Simulation summary

Crystal; Space group; Theory; E_f [eV atom⁻¹]
orthorhombic Na5FeO4; No. 59; PBE+U; -1.66